First-principles data

ZrPtSe4 (space group P2/m), under 1.5 GPa pressure by r2SCAN+D3(BJ) -> unit-cell parameter a 5.907 Å, cell parameter along the b axis 3.743 Å, c-axis length 6.097 Å, theoretical density 7.424 g/cm3, mean distance to the closest neighbouring atom 2.567 Å, shortest center-to-vertex distance in the Se coordination polyhedron 2.535 Å
VCuO2 (space group P63/mmc), at 3 GPa by GGA-PBE -> unit-cell parameter a 2.931 Å, c-axis length 11.81 Å, theoretical density 5.540 g/cm3, mean distance to the closest neighbouring atom 1.900 Å, mean distance between the vanadium site and the 6 closest atoms 2.012 Å